Simulation summary

| formula | symmetry | theory | remark | result |
|---|---|---|---|---|
| Cd$_{3}$Te$_{4}$Zn | Pmm2 | PET-MAD-S 1.6 (machine-learned potential) | - | formation energy per atom -0.58 eV/atom |
| GaGeMo$_{6}$ | Pm-3 | HSE06 | doubtful: it includes the strain energy of another functional's geometry | formation energy per atom -0.18 eV/atom |
| CuRbSe | P6$_{3}$/mmc | GGA-PBEsol | - | modulus of rigidity (Hill average) 23.99 GPa; VRH-averaged elastic modulus E 59.93 GPa; stiffness matrix element C11 98.00 GPa; stiffness matrix element C12 37.17 GPa; stiffness matrix element C13 14.59 GPa |
| AgGa$_{2}$Pd$_{2}$Y | P-3m1 | r2SCAN+SOC | - | formation energy per atom -0.67 eV/atom |
| PdZn3N | Pm-3m | GGA-PBEsol | doubtful: two programs disagree under PBEsol | lowest ω$_{opt}$(Γ) (< 0 if imaginary) -69.06 cm-1 |
| Y2Ir3Zn | R-3m | r²SCAN | - | lattice constant a 5.497 Å; cell parameter along the c axis 12.19 Å; mass density 12.81 g cm⁻³; average nearest-neighbor distance ⟨d$_{NN}$⟩ 2.710 Å |
| MgCdTe2 | P4/mmm | HSE06 | - | DOS near E$_{F}$ (about ±0.2 eV) 0.247 states/eV per atom; average band velocity magnitude at E$_{F}$ 3.519 10⁵ m/s |
| BeMg3Te4 | P-43m | GGA-PBEsol | - | average volume per atom 30.3 Å^3/atom |